Calculated properties

Ir in Fm-3m, free-standing 1.16 nm thick (100) film, 6 atomic layers, 300 K, current along [011]
functional: r²SCAN
remark: not checked against measurements
width-normalized ballistic conductance: 25.3 G₀/nm
conductance per unit cross-section in the ballistic limit: 1.70 ×10¹⁵ S/m²
bulk-normalized ballistic conductance per area: 0.846
electrical conductivity normalized to the bulk value for the same constant relaxation time: 0.688

NiSi in Pnma, free-standing 1.84 nm thick (010) film, 11 atomic layers, 300 K, current along [001]
functional: r²SCAN
remark: not checked against measurements
width-normalized ballistic conductance: 10.4 G₀/nm
conductance per unit cross-section in the ballistic limit: 0.440 ×10¹⁵ S/m²
bulk-normalized ballistic conductance per area: 0.876
electrical conductivity normalized to the bulk value for the same constant relaxation time: 0.606

Rh in Fm-3m, freestanding 1.1-nm-thick (111)-oriented thin film, 5 atomic planes, ordered array of 8 H adatoms per nm² on the upper surface, at 300 K, current flow in the [10-1] direction
functional: RPBE on rescaled r2SCAN geometries
remark: not checked against measurements; functionals differ widely on its moments
ballistic conductance per unit width for a Fermi level shift of -0.2 eV: 24.1 G₀/nm
ballistic conductance per unit width for a Fermi level shift of -0.1 eV: 23.9 G₀/nm
ballistic conductance per unit width for a Fermi level shift of +0.1 eV: 22.8 G₀/nm
ballistic conductance per unit width for a Fermi level shift of +0.2 eV: 22.6 G₀/nm

Ta in Im-3m, freestanding 0.23-nm-thick (110)-oriented thin film, 1 ML, T = 300 K, I ∥ [001]
functional: PBEsol on rescaled r2SCAN geometries
remark: not checked against measurements
ballistic conductance per unit width for a Fermi level shift of -0.2 eV: 8.30 G₀/nm
ballistic conductance per unit width for a Fermi level shift of -0.1 eV: 8.09 G₀/nm
ballistic conductance per unit width for a Fermi level shift of +0.1 eV: 8.09 G₀/nm
ballistic conductance per unit width for a Fermi level shift of +0.2 eV: 8.08 G₀/nm

Cu in Fm-3m, free-standing 1.14 nm thick (110) film, 9 atomic layers, 300 K, current along [001]
functional: PBEsol on rescaled r2SCAN geometries
remark: not checked against measurements
width-normalized ballistic conductance: 14.2 G₀/nm
conductance per unit cross-section in the ballistic limit: 0.969 ×10¹⁵ S/m²
bulk-normalized ballistic conductance per area: 0.867
electrical conductivity normalized to the bulk value for the same constant relaxation time: 0.782

MoSi2 in I4/mmm, free-standing 0.91 nm thick (110) film, 4 atomic layers, 300 K, current along [1-10]
functional: PBEsol + non-self-consistent spin-orbit coupling on rescaled r2SCAN geometries
remark: not checked against measurements
width-normalized ballistic conductance: 5.38 G₀/nm
conductance per unit cross-section in the ballistic limit: 0.461 ×10¹⁵ S/m²
bulk-normalized ballistic conductance per area: 3.81
electrical conductivity normalized to the bulk value for the same constant relaxation time: 3.02

Mo<sub>3</sub>Al in Pm-3n, freestanding 0.93-nm-thick (100)-oriented thin film, 7 atomic planes, top and bottom surfaces both Al/Mo-terminated, 300 K, in-plane transport along the more conductive <100> direction
functional: PBEsol + non-self-consistent spin-orbit coupling on rescaled r2SCAN geometries
remark: not checked against measurements
ballistic conductance per unit width for a Fermi level shift of -0.2 eV: 7.69 G₀/nm
ballistic conductance per unit width for a Fermi level shift of -0.1 eV: 7.72 G₀/nm
ballistic conductance per unit width for a Fermi level shift of +0.1 eV: 6.66 G₀/nm
ballistic conductance per unit width for a Fermi level shift of +0.2 eV: 7.26 G₀/nm

Ru in P6<sub>3</sub>/mmc, freestanding 1.71-nm-thick (0001)-oriented thin film, 8 atomic planes, ordered array of 7.9 F adatoms per nm² on the upper surface, at 300 K, current flow in the [11-20] direction
functional: PBEsol on rescaled r2SCAN geometries
remark: not checked against measurements
width-normalized ballistic conductance: 28.8 G₀/nm
conductance per unit cross-section in the ballistic limit: 1.31 ×10¹⁵ S/m²
bulk-normalized ballistic conductance per area: 0.894
electrical conductivity normalized to the bulk value for the same constant relaxation time: 0.680
ballistic conductance ratio G/G<sub>clean</sub> (same crystallographic direction): 0.852